BiSn4Te5 in I4/m, S at the Te position (STe) (next to 1 Bi and 5 Sn), 1/15 substitution / LDA / D(E) averaged from about 0.4 eV below to about 0.4 eV above EF: 0.358 states/eV per atom
La2N3Ru in Immm, neutral N-site vacancy (VN) (next to 2 Ru), calculated in a cell of 30 atoms / r2SCAN / D(E) averaged from about 0.4 eV below to about 0.4 eV above EF: 0.520 states/eV per atom
CaP4Ru6 in P-6m2, Se at the P position (SeP) (9-fold site), 1/12 substitution / r2SCAN / D(E) averaged from about 0.4 eV below to about 0.4 eV above EF: 0.501 states/eV per atom
AlN3Sc4 in P63/mmc, Ga at the Al position (GaAl), 25% Ga doping / LDA / D(E) averaged from about 0.4 eV below to about 0.4 eV above EF: 0.275 states/eV per atom
Hf2Si2W in P4/mbm / r²SCAN+SOC / D(E) averaged from about 0.4 eV below to about 0.4 eV above EF: 0.283 states/eV per atom
A15 AlMo3, Re at the Mo position (ReMo), 1/24 substitution / HSE06 / D(E) averaged from about 0.4 eV below to about 0.4 eV above EF: 0.380 states/eV per atom
Fe13Ge3 in Pm-3m, Mo at the Fe position (MoFe) (site 1 of 4), 1/26 substitution / r2SCAN / D(E) averaged from about 0.4 eV below to about 0.4 eV above EF: 0.704 states/eV per atom / spin polarization around the Fermi energy: -38.57 % / net μ_spin per cell: 57.65 μ_B / largest atomic spin magnetic moment: 2.791 μ_B
C2N2Nb3Ta5 in P3m1, Hf at the Nb position (HfNb) (site 1 of 3), 1/12 substitution / HISS / D(E) averaged from about 0.4 eV below to about 0.4 eV above EF: 0.303 states/eV per atom